{"formula": "AgNa2LaI6", "sg": "R3", "xc": "AM05", "remark": "doubtful", "hole mass (harmonic mean over directions) [m_e]": 1.564}
{"formula": "Al7As5Sb2", "sg": "#119", "xc": "AM05", "hole mass (harmonic mean over directions) [m_e]": 0.234}
{"formula": "Ca2HfS4", "sg": "#139", "xc": "r2SCAN", "hole mass (harmonic mean over directions) [m_e]": 0.715, "median energy of the optical transitions [eV]": 4.895}
{"formula": "In3AlP3Sb", "sg": "R3m", "xc": "r2SCAN", "hole mass (harmonic mean over directions) [m_e]": 0.195}
{"formula": "LaSc3O6", "sg": "#148", "xc": "r2SCAN", "hole mass (harmonic mean over directions) [m_e]": 2.153}
{"formula": "ordered Cd0.5Hg0.25Zn0.25S", "sg": "#115", "xc": "r2SCAN", "hole mass (harmonic mean over directions) [m_e]": 0.313}
{"formula": "Li2YInSeS3", "sg": "#6", "xc": "AM05", "hole mass (harmonic mean over directions) [m_e]": 0.461}
{"formula": "Rb2YScSe2S2", "sg": "#10", "xc": "vdW-DF2", "hole mass (harmonic mean over directions) [m_e]": 0.494, "shear modulus (Hill average) [GPa]": 25.19, "Young's modulus (Hill average) [GPa]": 62.47, "highest zone-centre vibration of the computed cell [cm⁻¹]": 251.1, "energy of mixing from Rb2YScSe4 and Rb2YScS4 in the P2/m structure [meV/atom]": 6.107, "Poisson's ratio (Hill average)": 0.240}
{"formula": "InGaAl4N6", "sg": "#8", "xc": "r2SCAN", "remark": "doubtful", "hole mass (harmonic mean over directions) [m_e]": 0.968}
{"formula": "Sr2CaSe3", "sg": "#164", "xc": "HLE17", "hole mass (harmonic mean over directions) [m_e]": 0.555}
{"formula": "ordered GaP0.25As0.25Sb0.5", "sg": "#38", "xc": "mBJ", "hole mass (harmonic mean over directions) [m_e]": 0.154}
{"formula": "K2PdF3Cl", "sg": "Amm2", "xc": "HISS", "remark": "doubtful", "hole mass (harmonic mean over directions) [m_e]": 2.591}
{"formula": "AgMg2InO4", "sg": "I-42m", "xc": "HSE06", "remark": "doubtful", "hole mass (harmonic mean over directions) [m_e]": 1.993}
{"formula": "Sr3SeTe2", "sg": "#71", "xc": "r2SCAN", "hole mass (harmonic mean over directions) [m_e]": 0.424}
{"formula": "Sr3Ta2O8", "sg": "#166", "xc": "EV93", "remark": "doubtful", "hole mass (harmonic mean over directions) [m_e]": 2.410}
{"formula": "Rb2AsF5", "sg": "#107", "xc": "r2SCAN", "remark": "doubtful", "hole mass (harmonic mean over directions) [m_e]": 7.529}